Calculated properties

crystal  case  functional  remark  min. principal dielectric constant (static)  median eigenvalue of the static permittivity tensor εs  static relative permittivity εr (maximum principal value)
a (111) superlattice of perovskite SrZrO3 and BaZrO3  2 and 2 cation planes in turn, stress-free, space group P-1, pseudocubic axes a ≤ b ≤ c, single domain at 0 K and fixed strain  GGA-PBEsol  not checked against measurements; its symmetry isn't settled  35.8  42.0  68.3
perovskite KTaO3  (110) film at +2% biaxial strain, space group Cmm2, pseudocubic axes a ≤ b, single domain at 0 K and fixed strain  GGA-PBEsol  the same calculation in r2SCAN+rVV10 missed its lab check; the cell is polar, so this may be a frozen ferroelectric's response; the soft mode is very sensitive to the pseudopotentials  35.1  194  315
Cd-doped rock-salt MgO (4 Cd replacing Mg in 16 formula units)  one stress-free quasi-random supercell, space group: P1, pseudocubic axes: a ≤ b ≤ c, single domain, temperature: 0 K, strain: fixed  r2SCAN+rVV10 with PBEsol's Born charges and ε∞  this method missed its lab check; r2SCAN+rVV10 misses the rise in permittivity seen in real (Be,Mg)O films  13.5  14.8  15.4
Ga/V co-substituted rutile TiO2 (1 Ga and 1 V per 16 f.u., each replacing one Ti)  energetically preferred among the configurations studied, no residual stress, space group No. 8 (Cm), a ≤ b (ideal rutile host axes), monodomain at 0 K with strain held fixed  DFT-LDA  the same calculation in r2SCAN+rVV10 missed its lab check; the cell is polar, so this may be a frozen ferroelectric's response; undoped rutile TiO2 comes out much too soft  115  166  178
perovskite-type SrZrO3 in which cadmium replaces 1 of the strontium atoms in 8 formula units  σ = 0, Pm, pseudocubic a ≤ b ≤ c, monodomain, 0 K, clamped (fixed-strain) response  r2SCAN+rVV10 with PBEsol's Born charges and ε∞  this method missed its lab check; the cell is polar, so this may be a frozen ferroelectric's response  32.4  35.3  39.1
Ruddlesden-Popper phase Ba5Zr4O13  stress-free, space group Ccce, the ideal Ruddlesden-Popper cell's axes a ≤ b, single domain at 0 K and fixed strain  r2SCAN+rVV10 with PBEsol's Born charges and ε∞  its symmetry isn't settled  30.4  45.9  46.0
a (110) superlattice of perovskite SrTiO3 and SrZrO3  2 and 2 cation planes in turn, stress-free, space group Pc, pseudocubic axes a ≤ b, single domain at 0 K and fixed strain  DFT-LDA  the same calculation in r2SCAN+rVV10 missed its lab check; the cell is polar, so this may be a frozen ferroelectric's response; omits the quantum motion that keeps real SrTiO3 non-polar  32.4  57.8  72.5
perovskite SrZrO3 with 1 substitutional Sr_Zr and 1 V_O in 8 formula units  minimum-energy configuration among those sampled, fully optimized, P1 symmetry, a ≤ b ≤ c in pseudocubic notation, monodomain, clamped-cell response at 0 K  GGA-PBEsol  the same calculation in r2SCAN+rVV10 missed its lab check; the cell is polar, so this may be a frozen ferroelectric's response  31.7  32.7  38.6
perovskite BaZrO3 supercell of 8 formula units with 2 O replaced by N and another 1 O removed  minimum-energy configuration among those sampled, fully optimized, P1 symmetry, a ≤ b ≤ c in pseudocubic notation, monodomain, clamped-cell response at 0 K  DFT-LDA  the same calculation in r2SCAN+rVV10 missed its lab check; functionals disagree on whether it's polar; the cell is polar, so this may be a frozen ferroelectric's response  40.7  41.4  43.4
anatase-phase TiO2 with vanadium substituting for 4 of the titanium atoms and 1 titanium vacancy in 16 formula units  stress-free C2 cell, most stable atomic arrangement found, axes from the ideal anatase lattice (a ≤ b), evaluated for a single domain at 0 K with strain clamped  DFT-LDA  the same calculation in r2SCAN+rVV10 missed its lab check; the cell is polar, so this may be a frozen ferroelectric's response  24.0  86.2  87.9
perovskite SrZrO3 with 1 C for Zr in 8 formula units  stress-free, space group P1, pseudocubic axes a ≤ b ≤ c, single domain at 0 K and fixed strain  r2SCAN+rVV10 with PBEsol's Born charges and ε∞  this method missed its lab check  24.9  25.3  30.9
perovskite SrTiO3 with 2 substitutional Na_Sr and 1 V_O in 8 formula units  minimum-energy configuration among those sampled, fully optimized, P1 symmetry, a ≤ b ≤ c in pseudocubic notation, monodomain, clamped-cell response at 0 K  r2SCAN+rVV10 with PBEsol's Born charges and ε∞  this method missed its lab check; a very soft mode makes the permittivity uncertain along one axis; the cell is polar, so this may be a frozen ferroelectric's response; its symmetry isn't settled; its force constants are noisier than usual; omits the quantum motion that keeps real SrTiO3 non-polar  93.3  184  402